{"formula": "zircon-type ZrSiO4", "sg": "I4_1/amd", "case": "Ti diffusing interstitially, q=+4", "xc": "hybrid DFT (HSE06)", "remark": "In r2SCAN a form with the displaced host atom further from the guest, or the host further rearranged, lies up to 0.6 eV below the lowest compact form; The two barriers count from different forms, which explains most of their difference", "energy barrier for migration along [0 0 1] [eV]": 1.18}